First-principles data

r²SCAN+rVV10 predicts that the reaction La-O + HF → La-F + H-O of one molecule with one La-O bond in amorphous La2Si2O7 (mean over 3 typical bonds) (remark: this method missed its lab check on reaction energies; a learned potential made the glass; the search is unsure in glasses with a metal; many such bonds gave no path) has a Δ<sub>r</sub>E relative to the infinitely separated molecule and glass, negative if exoergic of -0.76 eV. scalar-relativistic MP2 predicts that a two-atom system of uncharged Ar and Ba in free space (lowest state found, impact parameter b = 0, vs. E<sub>cm</sub>) (remark: not checked against measurements) has an apsis of the collision at 1 eV of 2.584 angstrom, an apsis of the collision at 3 eV of 2.250 angstrom, an apsis of the collision at 10 eV of 1.886 angstrom, an apsis of the collision at 30 eV of 1.545 angstrom, an apsis of the collision at 100 eV of 1.184 angstrom and an apsis of the collision at 300 eV of 0.875 angstrom.